First-principles data

* Ba2MgZn (Fm-3m): DFT (r2SCAN) colour parameter L* 82, CIE 1976 a* coordinate -10, colour coordinate b* 8, metric chroma C*ab 13
* Hf4C2PS (P-6m2): DFT (r2SCAN) electric field gradient Vzz at C 0.34 ×10²¹ V/m², asymmetry parameter of the electric field gradient at C 0.00, electric field gradient Vzz at P 0.07 ×10²¹ V/m², asymmetry parameter of the electric field gradient at P 0.00, electric field gradient Vzz at S 2.80 ×10²¹ V/m², asymmetry parameter of the electric field gradient at S 0.00
* CuGaOS (#14): r2SCAN with spin–orbit coupling band gap Eg including spin-orbit coupling (r2SCAN) 0.43 eV
* orthorhombic CuGeO3: r2SCAN+U antiferromagnetic ordering temperature 16 K, mean-field estimate of the ordering temperature 52 K, ΘCW -73 K, total magnon bandwidth W_mag 23 meV, maximum spin-wave velocity 7.5 km/s, spin-wave velocity along the slowest direction 3.3 km/s